DFT results

With ωB97M-V/SMD//B3LYP-D4 with 12 explicit outer waters, we obtain for the formation of [WO₃(H₃SiO₄)]⁻ and H₂O from [WO₃(OH)]⁻ and H₄SiO₄ in aqueous media (ligand, in any protonation state: silicate) (remark: not checked against measurements, and ωB97M-V/SMD's mean absolute error on binding constants is 1.8 log units) a log10 of the equilibrium constant at 25 °C of 2.2 and a standard Gibbs energy of reaction at 25 °C of -12.3 kJ/mol.
With ωB97M-V/C-PCM//B3LYP-D4 with no outer waters, we obtain for the conversion of [MoO₃F₂(H₂O)]²⁻ and HF to [MoO₂F₃(OH)]²⁻ and H₂O in the aqueous phase (remark: not checked against measurements, and ωB97M-V/SMD's mean absolute error on binding constants is 8.1 log units) a log10 of the equilibrium constant at 25 °C of 10.3.
With r²SCAN-D4/SMD//B3LYP-D4 with no outer waters and a literature proton hydration energy, we obtain for the ligand exchange [ZrCl₂(OH)₂(H₂O)₂] + Cl⁻ + H⁺ ⇌ [ZrCl₃(OH)(H₂O)₂] + H₂O in water (remark: not checked against measurements, and ωB97M-V/SMD's mean absolute error on binding constants is 8.1 log units) a log10 of the equilibrium constant at 25 °C of 5.5.
Calculations on the reaction of [Sn(HO₂)(OH)₃(H₂O)₂] with H₂O₂ in water to give [Sn(HO₂)₂(OH)₂(H₂O)₂] and H₂O (ligand, in any protonation state: peroxide) with r²SCAN-D4/SMD//B3LYP-D4 with 12 explicit outer waters (remark: not checked against measurements, and ωB97M-V/SMD's mean absolute error on binding constants is 1.8 log units) yield a log10 of the equilibrium constant at 25 °C of -1.8.
With ωB97M-V/SMD//B3LYP-D4 with no outer waters and a literature proton hydration energy, we obtain for the ligand exchange [Sb(OH)₃] + Cl⁻ + H⁺ ⇌ [SbCl(OH)₂] + H₂O in water (remark: not checked against measurements, and ωB97M-V/SMD's mean absolute error on binding constants is 8.1 log units) a log10 of the equilibrium constant at 25 °C of 5.9 and a standard Gibbs energy of reaction at 25 °C of -33.8 kJ/mol.
With PBE0-D3(BJ)/SMD//B3LYP-D4 with no outer waters, we obtain for the aqueous equilibrium [Zr(OH)4(H2O)2] + C3H6O3 ⇌ [Zr(C3H4O3)(OH)2(H2O)3] + H2O (ligand, in any protonation state: L-lactate) (remark: not checked against measurements, and ωB97M-V/SMD's mean absolute error on binding constants is 8.1 log units) a log10 of the equilibrium constant at 25 °C of 5.1.
With DLPNO-CCSD(T)/CBS//B3LYP-D4 plus ωB97M-V/SMD solvation with no outer waters, we obtain for the reaction of [NbO(OH)₃(H₂O)₂] with H₄SiO₄ in water to give [NbO(H₃SiO₄)(OH)₂(H₂O)₂] and H₂O (ligand, in any protonation state: silicate) (remark: not checked against measurements, and ωB97M-V/SMD's mean absolute error on binding constants is 8.1 log units) a log10 of the equilibrium constant at 25 °C of 3.0.
Calculations on the aqueous-phase reaction [Zr(OH)₂(H₂O)₆]²⁺ + C₅H₈O₂ → [Zr(C₅H₇O₂)(OH)(H₂O)₄]²⁺ + 3 H₂O (ligand, in any protonation state: acetylacetonate) with PBE0-D3(BJ)/SMD//B3LYP-D4 with no outer waters (remark: not checked against measurements, and ωB97M-V/SMD's mean absolute error on binding constants is 8.1 log units) yield a log10 of the equilibrium constant at 25 °C of 11.6.